Within DFT-PBEsol, HfMoNi<sub>2</sub>Si<sub>8</sub> [P2/m, No. 10] is found to have an average nearest-neighbor distance around Hf (CN = 8) of 2.669 angstrom and an average nearest-neighbor distance around Mo (CN = 8) of 2.632 angstrom.